{"formula": "gold", "xc": "RPBE", "density of electronic states g(E) within roughly 0.2 eV on either side of the Fermi level [states/eV per atom]": 0.297, "average Fermi velocity [10⁵ m/s]": 13.16, "VRH shear modulus G [GPa]": 15.76, "E_VRH [GPa]": 45.33, "elastic modulus C11 [GPa]": 134.2, "elastic modulus C12 [GPa]": 115.1, "observed": "shear modulus 29 GPa, Young's modulus 78 GPa (293 K), C11 186 GPa (single crystal, 298 K, adiabatic), C12 157 GPa (fcc)"}
{"formula": "TiSSe", "sg": "P3m1, no. 156", "xc": "WC", "density of electronic states g(E) within roughly 0.2 eV on either side of the Fermi level [states/eV per atom]": 0.260, "average Fermi velocity [10⁵ m/s]": 3.704}
{"formula": "NiCu₂Al₃", "sg": "P4/mmm, no. 123", "xc": "r2SCAN", "density of electronic states g(E) within roughly 0.2 eV on either side of the Fermi level [states/eV per atom]": 0.204}
{"formula": "PbRu₂SnO₆", "sg": "P4/mmm, no. 123", "case": "external pressure of 8 GPa", "xc": "PBE", "density of electronic states g(E) within roughly 0.2 eV on either side of the Fermi level [states/eV per atom]": 0.917}